Calculated properties

LaPdCuSn2 intermetallic [Cmme, no. 67], point defect Co(Pd), 1 in 6 by PBEsol => electronic DOS in a window of about ±0.4 eV centered on the Fermi energy 0.478 states/eV per atom
Pd3AuCu [C2/c] by r2SCAN => formation enthalpy -0.09 eV atom⁻¹
V2Ir3Al [P4/mmm], (110) surface, 5.9 Å film by HSE06 => electronic DOS in a window of about ±0.2 eV centered on the Fermi energy 0.624 states/eV per atom
lithium thallium titanium chloride (LiTl2TiCl6) [P-3m1, no. 164] by PET-OMat-S (machine-learned potential) => average volume per atom 27.0 Å³/atom
Mg8SeTe7 [Pmm2] by BLYP => average volume per atom 34.7 Å³/atom
Cs3HSe2O8 phase III, point defect Rb(Cs) (9-fold site), 1 in 6 by r2SCAN (remark: doubtful: the cell isn't fully relaxed) => calculated largest spacing between adjacent energy levels near the Fermi level 4.317 eV, calculated electronic gap between occupied and empty levels 4.317 eV
barium nitride (BaN6) [P2_1/m, no. 11] by r2SCAN => average volume per atom 16.2 Å³/atom
cadmium selenide (CdSe) [Pmmn, no. 59], (100) face, 6.5 Å film by HISS (remark: doubtful: it includes the strain energy of another functional's geometry) => surface energy γ 0.34 J/m2
SrNiAl2 intermetallic [Cmcm, no. 63] by PBEsol => formation enthalpy -0.42 eV atom⁻¹
RuGa2 intermetallic [Fddd, no. 70] by r2SCAN => average volume per atom 14.0 Å³/atom
Pt5Cu4 intermetallic [I4/mmm, no. 139], (100) face, 16.1 Å film by HSE06 => work function Φ 4.93 eV
PdNi2 intermetallic [P-3m1, no. 164], (10-10) face, 9.0 Å film by LDA => work function Φ 4.94 eV